DFT results

Within PBEsol on HSE06 geometries, In-site Hf paired with F at an interstitial site in cubic In2O3 (charge +1, spin 1/2, on the In site with 6 O at a mean 2.19 Å, about C1 symmetry, nucleus: O with 4 In at 2.13 to 2.23 Å, 2.62 Å from the atom with the most spin) (remark: a lower, rearranged state exists) is found to have a ¹⁷O Fermi contact term of -7.99 MHz, an anisotropic part b of the ¹⁷O hyperfine interaction (A∥ = a_iso + 2b) of -20.6 MHz, a ¹⁷O quadrupole coupling constant of -0.62 MHz and a spin density integrated over the atom's Voronoi cell of 0.128 electrons.
F out-diffusion at the Cu(100) surface (1.7 F atoms/nm², from its most stable site 2.15 to 4.3 Å deep to that on the surface) was studied in r2SCAN+rVV10 + harmonic transition-state theory on rescaled rev-vdW-DF2 geometries and vibrations (remark: not checked against measurements; a lower route may have been missed; the saddle leads to a state with a displaced host atom), where its rate constant at 200 °C expressed as log₁₀(k/s⁻¹) equals 12.6, its rate constant at 300 °C expressed as log₁₀(k/s⁻¹) equals 12.7 and its rate constant at 400 °C expressed as log₁₀(k/s⁻¹) equals 12.8.
*CHCO → *CHC + *O over Rh(100) was studied in optB88-vdW//rev-vdW-DF2 (remark: not checked against measurements), where its energy change of the surface reaction, each species adsorbed on its own equals -0.08 eV.
Ti-site Ni in anatase TiO2 (No. 141) (net spin 0 μB at charge 0 and 1 μB at charge -1) was studied in r²SCAN (remark: the same atoms are lower as another defect; the host also self-traps holes; such barriers missed their lab check, and real ones can be far lower), where its classical activation energy for hole capture at charge -1, from the CC diagram equals 0.02 eV and its Marcus barrier height for hole trapping at the defect with charge -1 equals 0.01 eV.
An O atom (neighbours Ga at 1.82 Å (which has 4 O), Ga at 1.95 Å (5 O), In at 2.12 Å (6 O)) in a-In–Ga–Zn–O with cation ratio In:Ga:Zn = 1:3:6 (defect-free, quenched sample 6, 1 eV broadening, energy scale calibrated to ZnO's measured peak) was studied in r2SCAN with a full core hole (remark: not checked against measurements; a learned potential made the glass), where its O K-edge absorption cross section at the 1st of 3 peaks equals 1.03 Mb, its σ_peak (O K-edge, 2nd of 3 peaks) equals 0.87 Mb and its σ_peak (O K-edge XAS, peak 3 of 3) equals 0.43 Mb.
Within PBEsol on rescaled r2SCAN geometries, the C-H pair (interstitial C and interstitial H) in RuAl (Pm-3m) (CsCl type structure, 108-site supercell) (remark: not checked against measurements) is found to have an E_bind for the most energetically favourable geometry found (positive if bound) of 0.011 eV.
Within r2SCAN+rVV10, wurtzite AlN with Sr on 25% of the cation sites and Ge on 25% of the cation sites (stress-free, one quasi-random Al24Sr12Ge12N48 cell) is found to have an effective coordination number (ECN) of Al of 3.8, a mean bond distance of Al to its bonded neighbours of 1.910 Å, an effective coordination number (ECN) of Sr of 4.3, a mean bond distance of Sr to its bonded neighbours of 2.452 Å, an effective coordination number (ECN) of Ge of 3.7 and a mean bond distance of Ge to its bonded neighbours of 1.879 Å.
the breaking of the germanium-germanium bond in Ge(GeH3)(OH)2-GeH3 (a molecular model of germanium) by the HF2⁻ ion in water (4 further explicit waters, etchant at 1 mol/L, associative path) was studied in ωB97M-V/SMD//B3LYP-D4 (remark: this method missed its lab check), where its electronic energy of the reactant complex relative to the isolated reactants equals -50.7 kJ mol⁻¹, its electronic energy of TS1 (Ge–F bond formation) relative to the isolated reactants equals 3.8 kJ mol⁻¹, its first-intermediate (adduct) electronic energy relative to the free reactants equals -19.3 kJ mol⁻¹, its SCF energy of TS2 relative to the separated reactants, Ge-Ge bond rupture with H transfer equals 49.5 kJ mol⁻¹, its INT2 electronic energy relative to infinitely separated reactants (bond broken, new substituent on the central atom) equals 48.1 kJ mol⁻¹ and its E_elec(TS3, H transfer) − ΣE_elec(isolated reactants) equals 58.7 kJ mol⁻¹.
Within r2SCAN+rVV10, Sn_2 adsorbed on the (2×1) O/W(110) surface with 0.50 ML O in triply coordinated sites (lowest flat-lying form) is found to have a minimum intra-cluster Sn-Sn bond length of 2.97 Å, a distance to the nearest surface W atom of 2.83 Å, a Bader net charge on the supported cluster (positive = electron-deficient) of 0.53 e, a ms of the cluster (Hirshfeld, net) of 0.0 μ_B and an E_adh, frozen free-cluster reference (positive = bound) of 4.79 eV.
the gas-phase oxygen transfer Rh(C2H4)2(acac) + N2O → RhO(C2H4)2(acac) + N2 (acac: acetylacetonate) was studied in PBE0-D3(BJ)//ωB97X-D3(BJ) (remark: the same calculation in ωB97M-V missed its lab check on activation energies; spin-contaminated; a far lower saddle may exist), where its activation enthalpy at 298 K relative to the separated reactants on the singlet surface equals 182.5 kJ mol⁻¹.
Within ωB97M-V//ωB97X-D3(BJ), the gas-phase dissociative electron attachment e⁻ + Ge(OH)(iPr-amd) → Ge(OH)⁻ + iPr-amd (iPr-amd: N,N'-diisopropylacetamidinato) (remark: not checked against measurements) is found to have a thermochemical onset at 0 K of 3.18 eV.
Si-site Al paired with Si on the C site in 4H-SiC (on the quasi-cubic site of C and the quasi-cubic site of Si, net spin 1 μB at charge 0 and 0 μB at charge -1) was studied in DD-r2SCAN (remark: the pair isn't bound at some charges; such values missed their lab check), where its relaxation energy in charge state 0, from the equilibrium geometry of charge state -1 equals 0.42 eV, its HR factor, q = 0, starting at the q = -1 geometry equals 7.6, its effective phonon energy at charge 0, 0/-1 configuration coordinate equals 49 meV, its relaxation energy in charge state -1, from the equilibrium geometry of charge state 0 equals 0.46 eV, its HR factor, q = -1, starting at the q = 0 geometry equals 7.4 and its effective phonon energy at charge -1, 0/-1 configuration coordinate equals 56 meV.